{"formula": "SiO2(101) (α-cristobalite, 4.9 single silanols/nm²)", "case": "band of the O-H stretch of OH bonded to Hf and Si (one mode per cell) at the reacting site after the step Hf-O-H* + SiMe3(NMe2) → Hf-O-SiMe3* + HNMe2 (earlier: HfCl4 binds at O-H and loses Cl as HCl, then H2O replaces the grafted group's Cl with OH, releasing HCl (three times)), 1.6 nm² cell", "xc": "r2SCAN+rVV10", "remark": "such values missed their lab check in r2SCAN+rVV10; the product may have lower forms", "vibrational frequency in the harmonic approximation [1/cm]": 3710, "anharmonic wavenumber estimated from a Morse potential [1/cm]": 3520, "harmonic wavenumber with deuterium substituted for hydrogen [1/cm]": 2701}
{"formula": "CuAu-type In0.5Ga0.5As", "case": "Si_In–V_In center, In and Ga in alternate (001) planes (the real alloy is mostly random), charge -1, Cs symmetry, local vibrational mode: the 2nd highest of 3", "xc": "HSE06 at r2SCAN's lattice", "harmonic wavenumber for a supercell of 64 lattice sites with single-k-point sampling [1/cm]": 348}
{"formula": "adsorbate-free Si(001)-(2x1)", "case": "band of the Sn-B stretch of BH2 bonded to Si and Sn (one mode per cell) at the reacting site after the step BH3(g) → BH2* + H* (at the two atoms of one dimer (bare Si and bare Sn)), 2.4 nm² cell", "xc": "rev-vdW-DF2", "remark": "the product may have lower forms", "vibrational frequency in the harmonic approximation [1/cm]": 430}
{"formula": "α-Al2O3", "sg": "R-3c", "case": "C_Al–Si_Al center, charge -1, C1 symmetry, local vibrational mode: the 2nd highest of 5", "xc": "HSE06 at r2SCAN's lattice", "remark": "its lab check passed, but had no case like this", "vibrational frequency in the harmonic approximation [1/cm]": 1069}
{"formula": "bare Ge(100), with buckled dimers (p(2×2))", "case": "band of the N-C stretch of CH3 bonded to N (mixed with the C-C stretch of CH3 bonded to C; the 3rd highest in wavenumber of 3 such; 3 modes per cell) at the reacting site after the step Hf(NEtMe)4 → Hf(NEtMe)3* + NEtMe*, 1.3 nm² cell", "xc": "r2SCAN+rVV10", "remark": "the product may have lower forms", "harmonic band position averaged over modes with intensities as weights [1/cm]": 997}
{"formula": "4H-SiC", "sg": "P63mc", "case": "Mg on Si's site next to Ti on Si's site, 4H polytype, charge -1, C1 symmetry, local vibrational mode: the 2nd highest of 4, mostly of atoms other than the defect's Mg, in a phonon gap", "xc": "r2SCAN", "remark": "its lab check passed, but had no case like this", "vibrational frequency in the harmonic approximation [1/cm]": 698, "harmonic wavenumber ν̃ of the ²⁶Mg-labelled defect (²⁶Mg replacing ²⁴Mg) [1/cm]": 696, "harmonic wavenumber for ¹²C → ¹³C isotopic substitution at a site 2.07 Å from the Mg atom of the defect [1/cm]": 681}
{"formula": "cubic In2O3", "case": "Mo_In–N_O center, charge +2, C1 symmetry, local vibrational mode: the highest of 4 found about its light atoms, mainly a stretch of Mo-N", "xc": "HSE06 at r2SCAN's lattice", "remark": "its lab check passed, but had no case like this", "vibrational frequency in the harmonic approximation [1/cm]": 963}
{"formula": "zinc-blende InP", "sg": "F-43m", "case": "C on P's site next to P on In's site, charge +1, C3v symmetry, local vibrational mode: the 2nd highest of 8 found about its light atoms, 2-fold degenerate", "xc": "HSE06 at r2SCAN's lattice", "remark": "further local modes may be missing", "harmonic wavenumber for a supercell of 64 lattice sites with single-k-point sampling [1/cm]": 470}
{"formula": "amorphous InGaZnO4 slab bearing 6.9 OH per square nanometer of surface", "case": "band of the bend of OH bonded to two Zn (the lower in wavenumber of 2 such; one mode per cell) at the reacting site after the step O-H* + SiH3(NiPr2) → O-SiH3* + HNiPr2, 1.2 nm² cell", "xc": "PBEsol", "remark": "such values missed their lab check in r2SCAN+rVV10; one small patch, and a learned potential made the glass; the product may have lower forms; less sure, as it couples to atoms that were held", "vibrational frequency in the harmonic approximation [1/cm]": 725}
{"formula": "pristine Ir(111)", "case": "band of the rock of CH3 bonded to O (2 modes per cell) at the reacting site before the step OMe* + H* → MeOH (earlier: MeOH dissociates at a bond to H), 1.0 nm² cell", "xc": "rev-vdW-DF2", "remark": "such values missed their lab check in r2SCAN+rVV10", "harmonic band position averaged over modes with intensities as weights [1/cm]": 1096}
{"formula": "wurtzite GaN", "case": "B_Ga–N_i center, charge +2, Cs symmetry, local vibrational mode: the 3rd highest of 11", "xc": "RPBE at r2SCAN's lattice", "vibrational frequency in the harmonic approximation [1/cm]": 967}
{"formula": "zinc blende GaAs", "case": "C_As–Ga_As center, charge +1, Cs symmetry, local vibrational mode: the 2nd highest of 3", "xc": "PBEsol at r2SCAN's lattice", "remark": "the structure may be metastable in r2SCAN; the ground state's spin is unsure", "harmonic wavenumber for a supercell of 64 lattice sites with single-k-point sampling [1/cm]": 566}
{"formula": "hydroxylated (-111) surface of monoclinic HfO2 with 2.3 terminal OH/nm² and 2.3 bridging OH/nm²", "case": "band of the rock of CH2 bonded to Al and C (mixed with the Al-C stretch of CH2 bonded to Al and C; the lower in wavenumber of 2 such; one mode per cell) at the reacting site after the step O-H* + AlEt3 → O-AlEt2* + C2H6, 1.3 nm² cell", "xc": "r2SCAN+rVV10", "remark": "such values missed their lab check in r2SCAN+rVV10; the product may have lower forms", "vibrational frequency in the harmonic approximation [1/cm]": 555}
{"formula": "pristine Mo(110)", "case": "band of the bend of CH bonded to two C and Mo (mixed with the C-C stretch of CH bonded to two C and Mo; the highest in wavenumber of 6 such; one mode per cell) at the reacting site after the step aniline → NHPh* + H* (aniline dissociates at a bond to H), 1.1 nm² cell", "xc": "r2SCAN+rVV10", "remark": "such values missed their lab check in r2SCAN+rVV10; the product may have lower forms", "vibrational frequency in the harmonic approximation [1/cm]": 1374}
{"formula": "pristine Ru(0001)", "case": "band of the Co-C stretch of C bonded to Co, O and three Ru (one mode per cell) at the reacting site after the step CoCp(CO)2 → Co(C5H5)(CO)* + CO*, 1.0 nm² cell", "xc": "PBEsol", "remark": "such values missed their lab check in r2SCAN+rVV10; the product may have lower forms", "vibrational frequency in the harmonic approximation [1/cm]": 567}
{"formula": "zinc blende GaP", "case": "O_P–H_i center, charge 0, C3v symmetry, local vibrational mode: the 2nd highest of 4, shared by the defect's O and H, 2-fold degenerate", "xc": "r2SCAN", "remark": "the cell may be too small", "vibrational frequency in the harmonic approximation [1/cm]": 496, "harmonic wavenumber for a supercell of 64 lattice sites with single-k-point sampling [1/cm]": 503, "harmonic wavenumber after ¹⁶O → ¹⁸O isotopic substitution of the defect's oxygen [1/cm]": 491}
{"formula": "β-Si3N4(0001) covered with NH2 (6.0 nm⁻²) and NH (6.0 nm⁻²)", "case": "band of the C-C stretch of CH bonded to two C and Hf (mixed with the bend of CH bonded to two C and Hf; C-C stretch of CH3 bonded to C; the highest in wavenumber of 3 such; one mode per cell) at the reacting site after the step N-H* + Hf(MeCp)2Me(OMe) → N-Hf(MeCp)2(OMe)* + CH4, 1.5 nm² cell", "xc": "PBEsol", "remark": "such values missed their lab check in r2SCAN+rVV10; the product may have lower forms", "vibrational frequency in the harmonic approximation [1/cm]": 1496}
{"formula": "bare Al(111)", "case": "band of the antisymmetric Si-C stretch of CH3 bonded to Si (mixed with the rock of CH3 bonded to Si; 2 modes per cell) at the reacting site before the step SiMe3* → SiMe2* + Me* (earlier: SiMe3(NMe2) dissociates at its bond to NMe2), 1.1 nm² cell", "xc": "rev-vdW-DF2", "remark": "such values missed their lab check in r2SCAN+rVV10", "harmonic band position averaged over modes with intensities as weights [1/cm]": 657}
{"formula": "hexagonal La2O3", "case": "Hf_La–N_O center, charge -2, at a 4-fold site of O, C1 but nearly Cs symmetry, local vibrational mode: the 2nd highest of 2, mainly a stretch of Hf-N", "xc": "PBEsol at r2SCAN's lattice", "remark": "its lab check passed, but had no case like this; may lie within the host's longitudinal optical band", "vibrational frequency in the harmonic approximation [1/cm]": 550}
{"formula": "bare Rh(111)", "case": "band of the symmetric Ti-Cl stretch of Cl bonded to Rh and Ti (one mode per cell) at the reacting site before the step TiCl3* → TiCl2* + Cl* (earlier: TiCl4 dissociates at its bond to Cl), 1.0 nm² cell", "xc": "r2SCAN+rVV10", "remark": "such values missed their lab check in r2SCAN+rVV10", "vibrational frequency in the harmonic approximation [1/cm]": 323}
{"formula": "α-SnO", "sg": "P4/nmm", "case": "K on Sn's site next to interstitial H, charge 0, C1 but nearly Cs symmetry, local vibrational mode: the highest of 3, mainly a stretch of O-H", "xc": "PBEsol at r2SCAN's lattice", "remark": "the structure may be metastable in r2SCAN", "vibrational frequency in the harmonic approximation [1/cm]": 3224}
{"formula": "AlN(10-10) fully covered with Al–NH2 and N–H groups (one adsorbate per top-layer Al or N)", "case": "band of the N-C stretch of CH3 bonded to N (mixed with the C-C stretch of CH3 bonded to C; the 3rd highest in wavenumber of 3 such; 2 modes per cell) at the reacting site after the step N-H* + Hf(NEtMe)4 → N-Hf(NEtMe)3* + HNEtMe, 0.9 nm² cell", "xc": "r2SCAN+rVV10", "remark": "noisy force constants; the product may have lower forms", "harmonic band position averaged over modes with intensities as weights [1/cm]": 995}
{"formula": "β-Ga2O3", "sg": "C2/m", "case": "N on O's site next to S on O's site, charge +3, at a 3-fold site of O, C1 symmetry, local vibrational mode: the only one, shared by the defect's N and S", "xc": "r2SCAN", "remark": "its lab check passed, but had no case like this", "vibrational frequency in the harmonic approximation [1/cm]": 909, "harmonic wavenumber for a supercell of 80 lattice sites with single-k-point sampling [1/cm]": 896, "vibrational frequency in the harmonic approximation with the defect's sulfur-32 replaced by sulfur-34 [1/cm]": 902, "ν̃_harm (¹⁴N → ¹⁵N at the defect's N) [1/cm]": 889}
{"formula": "wurtzite ZnO", "sg": "P63mc", "case": "Al on Zn's site next to a vacancy of Zn, charge -1, C1 symmetry, local vibrational mode: the 3rd highest of 7 found about its light atoms", "xc": "PBEsol at r2SCAN's lattice", "remark": "its lab check passed, but had no case like this; the defect has a further local mode, which wasn't calculated", "vibrational frequency in the harmonic approximation [1/cm]": 648}
{"formula": "cubic BAs", "case": "V_As–H_i center, charge +1, C3v symmetry, local vibrational mode: the 3rd highest of 3 found about its light atoms, mostly of atoms other than the defect's H, in a phonon gap", "xc": "RPBE at r2SCAN's lattice", "remark": "its lab check passed, but had no case like this", "harmonic wavenumber for a supercell of 64 lattice sites with single-k-point sampling [1/cm]": 489}
{"formula": "zinc-blende ZnS(110), with one H2S for each top Zn, a third of them split into SH and H", "case": "band of the bend of SH bonded to Hf and Zn (the highest in wavenumber of 4 such; one mode per cell) at the reacting site after the step S-H* + HfCl4 → S-HfCl3* + HCl, 1.2 nm² cell", "xc": "PBEsol", "remark": "the product may have lower forms", "vibrational frequency in the harmonic approximation [1/cm]": 614}
{"formula": "Si0.5Ge0.5(100) with each dimer bearing OH at its Si end and H at its Ge end, on alternating sides from dimer to dimer along the row", "case": "band of the Si-O stretch of OH bonded to Si (2 modes per cell) at the reacting site after the step O-H* + MoO2Cl2 → O-MoO2Cl* + HCl, 1.2 nm² cell", "xc": "PBEsol", "remark": "one random arrangement of the alloy; the product may have lower forms", "harmonic band position averaged over modes with intensities as weights [1/cm]": 815}